Simulation summary

Within r2SCAN, WMoN2 (P3m1) (remark: doubtful: it includes the strain energy of another functional's geometry) is found to have a formation energy per atom of -0.4 eV/atom.